Simulation summary

According to DFT (r2SCAN), UNiSn5 (space group P4/mmm) has a volume of 23 Å³ per atom.
According to rVV10, BCl5GeH3PSi (space group P21/m, no. 11) (P = 1 GPa) has a volume of 21 Å³ per atom.
At the DFT (r2SCAN) level, Cu3Zn4 (space group I4/mmm, no. 139) (uniaxial strain ε = -1.5% along [110]) shows a volume of 13 Å³ per atom.
At the SevenNet-l3i5 (machine-learned potential) level, Ni5Ru3 (space group Cmmm, no. 65) shows a volume of 12 Å³ per atom.